C$_{18}$H$_8$B$_2$N$_4$O$_4$ [P$\bar{1}$] | CHGNet 0.3.0+D3(BJ) (machine-learned potential) (remark: without LO-TO splitting) | highest optical phonon frequency at Γ 3337 cm⁻¹
C2H8Cl2N4Se2Zn [P-1] | HSE06+D3 | calculated smallest direct gap 4.733 eV